With PBEsol, we obtain for Sc2InGaO6 (space group R3) (R3 order with 62% unlike pairs) (remark: doubtful: it includes the strain energy of another functional's geometry) a formation energy of -2.70 eV/atom. With PBE, we obtain for PbSiO4 (space group I41md) a formation energy of -1.52 eV/atom. With PBEsol, we obtain for HfZrNb2O8 (space group Cm) a formation energy of -3.00 eV/atom. Calculations on rock-salt AgCl (space group Fm-3m) with r2SCAN yield a formation energy of -0.62 eV/atom. Measurements on it find a formation enthalpy of -127.1 kJ/mol (chlorargyrite, 298.15 K). Calculations on Pb₂CGe (space group Pmn2₁) with PET-MAD-S 1.6 (machine-learned potential) yield a formation energy of 0.91 eV/atom. With PBEsol, we obtain for Pb₃S₂Se (space group P3̄m1) a formation energy of -0.55 eV/atom. With PBE, we obtain for TaNbW2Si8 (space group Cmmm) (Cmmm order with 50% unlike pairs) (remark: doubtful: it includes the strain energy of another functional's geometry) a formation energy of -0.38 eV/atom. Calculations on NbTiSi₂ (space group Pmmm) with PBEsol (remark: doubtful: it includes the strain energy of another functional's geometry) yield a formation energy of -0.51 eV/atom. Calculations on ilmenite NaBiO3 (space group R-3) with LDA yield a formation energy of -1.24 eV/atom. With PBEsol, we obtain for TaTiO4 (space group Pmmm) (remark: doubtful) a formation energy of -2.92 eV/atom. Calculations on Ta₃V₇Si₆ (space group P6̄2m) with PBEsol yield a formation energy of -0.63 eV/atom. Calculations on ZrNbSi4 (space group P2/c) with SevenNet-0 (machine-learned potential) yield a formation energy of -0.55 eV/atom. With LDA, we obtain for Pb₂TiSnO₆ (space group Pmm2) (remark: doubtful: it includes the strain energy of another functional's geometry) a formation energy of -2.15 eV/atom. With r2SCAN, we obtain for Ba2TiSnO6 (space group Amm2) (remark: doubtful: it includes the strain energy of another functional's geometry) a formation energy of -2.96 eV/atom. With r2SCAN, we obtain for Ga₆P₃As₂Sb (space group P1) a formation energy of -0.41 eV/atom. With SevenNet-0 (machine-learned potential), we obtain for SbB₃N₄ (space group Pmm2) (remark: doubtful: it includes the strain energy of another functional's geometry) a formation energy of -0.18 eV/atom. Calculations on Ce₂ZnZrO₆ (space group Fm3̄m) with r2SCAN (remark: doubtful: it includes the strain energy of another functional's geometry) yield a formation energy of -3.02 eV/atom. With PBE, we obtain for Sr₂AlBiO₆ (space group P4/mmm) a formation energy of -2.23 eV/atom. Calculations on WMoO₅ (space group I4mm) with PBEsol yield a formation energy of -1.92 eV/atom. With PBE+U, we obtain for Pb₂HfMnO₆ (space group P4mm) a formation energy of -2.30 eV/atom. Calculations on NiCu₄Zn₅ (space group P4/mmm) with PBE yield a formation energy of -0.12 eV/atom. Calculations on Au₂Ni₃Sn₂ (space group Cm) with PBE yield a formation energy of -0.10 eV/atom. Calculations on TiCuW2 (space group R3m) with PBEsol yield a formation energy of 0.33 eV/atom. Calculations on Ba₃ZrSn₂O₉ (space group P3̄m1) with PBE (remark: doubtful: it includes the strain energy of another functional's geometry) yield a formation energy of -2.47 eV/atom. Calculations on W₆RhPt (space group P4/mmm) with MACE-MPA-0 (machine-learned potential) yield a formation energy of 0.05 eV/atom. Calculations on titanium dioxide(B) (space group C2/m) with revTPSS (remark: doubtful: it includes the strain energy of another functional's geometry) yield a formation energy of -2.99 eV/atom. Experiment gives TiO2 (phase not stated) a formation enthalpy of -944 kJ/mol (298 K). With WC, we obtain for Au9In2Sn (space group P-3m1) a formation energy of -0.08 eV/atom. Calculations on ZrW2TaSi4 (space group Pm) with PBEsol yield a formation energy of -0.35 eV/atom. Calculations on Pb₅HfMn₄O₁₅ (space group Cmm2) with PBE+U yield a formation energy of -1.88 eV/atom. With PBE+D4, we obtain for RbLi₂Sb (space group Fm3̄m) a formation energy of -0.38 eV/atom. Calculations on Ti₄S₅Se₃ (space group P3m1) (30% unlike-species pairs, P3m1 ordering) with rev-vdW-DF2 (remark: doubtful: it includes the strain energy of another functional's geometry) yield a formation energy of -1.21 eV/atom. With PBE, we obtain for Ni₂₂InB₆ (space group F4̄3m) a formation energy of -0.23 eV/atom.